DFT results

crystal  space group  functional  result  experiment
CsMoCl4  Cmcm, orthorhombic  r²SCAN+U+rVV10  mean atomic volume 31.3 Å³/atom  -
InTcO4  I41/a  DD-r²SCANH with spin-orbit coupling  computed band gap 1.12 eV  -
Sr2PtN2  I4/mmm, tetragonal  r2SCAN  net magnetic moment μ 0.00 μB per atom  -
K2FeAuF6  I4/mmm, tetragonal  r²SCAN+U  mean atomic volume 16.9 Å³/atom  -
Co  Fm-3m  PBE  theoretical density 8.97 g cm⁻³; ΔE vs. competing phases 16 meV per atom; atomization energy per atom 5.00 eV per atom; electronic DOS g(EF) 1.21 per eV per atom  density = 8.7 g/cm³ (β, fcc (A1), 291 K), cohesive energy = 440 kJ/mol (fcc, heat of atomization at 298 K)
RbMnPdF6  I-4m2, tetragonal  r2SCAN  mean atomic volume 15.3 Å³/atom  -
Lu8B18O27Cl24  R3  r²SCAN+rVV10  mean atomic volume 17.8 Å³/atom  -
InGa3N4  Pmn21  a fit to the RPA's screening (on r²SCAN's bands)  screening parameter 1.39 Å⁻¹  -